First-principles data

[MS-PBEl] SrPdNi4 in P-6m2 (remark: doubtful: it includes the strain energy of another functional's geometry): formation energy = 0.0 eV/atom
[r²SCAN] orthorhombic Sr2CdSb2 in Cmc21: formation energy = -1.0 eV/atom
[r2SCAN+rVV10] cubic MnFePtAl in F-43m: formation energy = -0.5 eV/atom
[BEEF-vdW] tetragonal MgAg2Sn in P4/mmm: formation energy = -0.1 eV/atom
[MACE-MPA-0 (machine-learned potential)] tetragonal CaIrSn in P4/nmm: formation energy = -0.5 eV/atom
[PET-OMAD-S+D3(BJ) (machine-learned potential)] CdZn3S3Te in P3m1: formation energy = -0.6 eV/atom
[r²SCAN] cubic Rb2LiBiCl6 in Fm-3m: formation energy = -1.8 eV/atom
[r²SCAN] monoclinic Al8CoPtNi2 in C2/m: formation energy = -0.4 eV/atom
[GGA-PBEsol] orthorhombic Pb2OFI in Cmme: formation energy = -1.5 eV/atom
[GGA-PBEsol] orthorhombic BaZnF4 in Cmcm: formation energy = -3.1 eV/atom
[r²SCAN] monoclinic Ca2ZnNAs in P21/m: formation energy = -1.1 eV/atom
[r²SCAN] NaBeSb in P63/mmc: formation energy = -0.3 eV/atom
[HSE] rhombohedral La2Rh3Al in R-3m (remark: doubtful: it includes the strain energy of another functional's geometry): formation energy = -1.0 eV/atom
[rev-vdW-DF2] AuSH in P-1: formation energy = -0.1 eV/atom
[HSE] Hf2ZrCu in P4/mmm (remark: doubtful: it includes the strain energy of another functional's geometry): formation energy = 0.0 eV/atom
[GGA-PBEsol] CaSe3 in Aea2: formation energy = -0.9 eV/atom